DFT results

Q: What does DFT (PBEsol) give for Yb₂Ni₄SnPb [P4/mmm]?
A: The atomic volume is 16.9 Å3/atom.

Q: What does DFT (PBEsol) give for MnAu2Zn [Fm-3m]?
A: The atomic volume is 15.4 Å3/atom.

Task: estimate the HSE06 hybrid DFT result for ordered ZrSi₀.₅Ge₀.₅O₄ [I-4m2].
Answer: atomic volume 11.3 Å3/atom

Task: estimate the DFT (PBEsol) result for ordered Ta₀.₆₂₅Nb₀.₃₇₅ [P4/mmm].
Answer: atomic volume 17.6 Å3/atom

Task: estimate the optPBE-vdW result for Sr₃Zn₃SiGe₂ [R32].
Answer: atomic volume 25.1 Å3/atom

Task: estimate the PET-OMat-S (machine-learned potential) result for Ti₂W₂Ru₆CoNi₅ [I-42m].
Answer: atomic volume 13.1 Å3/atom

Q: What does rVV10 give for MgSnO₂ [Pmm2]?
A: The atomic volume is 17.8 Å3/atom.

Task: estimate the DFT (PBEsol) result for Y₃Sc₂InN₆ [Pmm2].
Answer: atomic volume 13.0 Å3/atom

Q: What does r2SCAN meta-GGA give for Sr₂Al₂O₅ [Ima2]?
A: The atomic volume is 12.4 Å3/atom.

Task: estimate the PET-OMat-S (machine-learned potential) result for ZrV₂N [P4/nmm].
Answer: atomic volume 13.2 Å3/atom

Q: What does DFT (PBEsol) give for Y₃NiGa₃Si₂ [P-62m]?
A: The atomic volume is 18.2 Å3/atom.

Task: estimate the HSE06 hybrid DFT result for YAlCO [P6₃mc].
Answer: atomic volume 13.3 Å3/atom

Q: What does r2SCAN meta-GGA give for RhCuAl [Fmmm]?
A: The atomic volume is 15.8 Å3/atom.

Task: estimate the r2SCAN meta-GGA result for Ni₅Al [Pmmn].
Answer: atomic volume 10.8 Å3/atom

Q: What does PET-MAD-S 1.6 (machine-learned potential) give for HgZn₂Te₃ [I-4m2]?
A: The atomic volume is 30.7 Å3/atom.

Task: estimate the MACE-MPA-0 (machine-learned potential) result for BaMgO₂ [Pnma].
Answer: atomic volume 16.3 Å3/atom

Task: estimate the DFT (PBEsol) result for Sc₅TiIn₆ [Immm].
Answer: atomic volume 21.1 Å3/atom

Task: estimate the r2SCAN meta-GGA result for Cs2MgPbP2 [P-4m2].
Answer: atomic volume 32.8 Å3/atom

Task: estimate the HSE06 hybrid DFT result for ZnReF₆ [R-3].
Answer: atomic volume 14.1 Å3/atom

Task: estimate the HSE06+D3 result for ordered GaTe₀.₅S₀.₅ [P-3m1].
Answer: atomic volume 26.0 Å3/atom

Task: estimate the HSE06 hybrid DFT result for CsRb3Au4O4 [Imm2].
Answer: atomic volume 25.5 Å3/atom

Q: What does r2SCAN meta-GGA give for TiIrP [P-62m]?
A: The atomic volume is 14.0 Å3/atom.

Q: What does MACE-MPA-0 (machine-learned potential) give for CdAl₄SbAs₃Se [Pm]?
A: The atomic volume is 25.5 Å3/atom.

Q: What does r2SCAN+rVV10 give for BaScSn [P4/nmm]?
A: The atomic volume is 33.6 Å3/atom.